Calculated properties

1. Zn$_2$Cd$_2$O$_3$S [P4/mmm]: PBE+D3 (remark: doubtful) density of states within about 0.2 eV of the Fermi level 0.106 states/eV per atom
2. HfZr6TiN8 [P2/m], +1.5% uniaxial strain along [010]: SevenNet-l3i5 (machine-learned potential) volume 12 Å³ per atom